{"compound": "vanadium tungsten oxide (V₂WO₇)", "space_group": "Cm, #8", "method": "r2SCAN+U", "calculated smallest valence-to-conduction band separation at the same k-point [eV]": 1.11}
{"compound": "Rb8Ba6Lu6SnTe7O42", "space_group": "R-3", "method": "r2SCAN", "calculated smallest valence-to-conduction band separation at the same k-point [eV]": 2.28}